* H-capped (001) face of silicon with 2×1 periodicity, band of the Ge-B stretch of BH2 bonded to two Ge (mixed with the skeletal bend at Ge bonded to B, Ge and two Si; the lower in wavenumber of 2 such; one mode per cell) at the reacting site after the step BH3(g) + H* → BH2* + H2(g) (at a surface Ge atom next to Ge), 2.4 nm² cell: rev-vdW-DF2 (remark: not checked against measurements; the product may have lower forms) out-of-plane IR intensity per cell 0.0 km/mol
* α-cristobalite SiO2(101) surface with 4.9 single silanol groups per nm², band of the bend of OH bonded to Hf and Si (mixed with the wag of NH2 bonded to Hf and N; 2 modes per cell) at the reacting site after the step O-HfCl3* + N2H4 → O-HfCl2(NHNH2)* + HCl (earlier: HfCl4 binds at O-H and loses Cl as HCl), 1.6 nm² cell: r²SCAN+rVV10 (remark: not checked against measurements; the product may have lower forms) out-of-plane IR intensity per cell 390 km/mol